DFT results

- Ti6C5 in C2/m: r2SCAN Ti RMS displacement per axis at 298 K 0.051 Å, C RMS displacement per axis at 298 K 0.058 Å
- Cr5B3 in I4/mcm, #140: r2SCAN Cr RMS displacement per axis at 298 K 0.051 Å, B RMS displacement per axis at 298 K 0.062 Å
- BaLaCuTe3 in Pnma, #62: r²SCAN+rVV10 Ba RMS displacement per axis at 298 K 0.120 Å, La RMS displacement per axis at 298 K 0.104 Å, Cu RMS displacement per axis at 298 K 0.146 Å, Te RMS displacement per axis at 298 K 0.107 Å
- alpha-MoB: r2SCAN Mo RMS displacement per axis at 298 K 0.046 Å, B RMS displacement per axis at 298 K 0.062 Å
- SrBiF7 in P2_1/m, #11: r2SCAN Sr RMS displacement per axis at 298 K 0.099 Å, Bi RMS displacement per axis at 298 K 0.083 Å, F RMS displacement per axis at 298 K 0.138 Å
- W5Si3 in I4/mcm: r2SCAN W RMS displacement per axis at 298 K 0.054 Å, Si RMS displacement per axis at 298 K 0.064 Å
- Fe3Co in P4/mmm, #123: r2SCAN Fe RMS displacement per axis at 298 K 0.060 Å, Co RMS displacement per axis at 298 K 0.059 Å
- LaPd2As2 in I4/mmm, #139: r2SCAN La RMS displacement per axis at 298 K 0.089 Å, Pd RMS displacement per axis at 298 K 0.137 Å, As RMS displacement per axis at 298 K 0.107 Å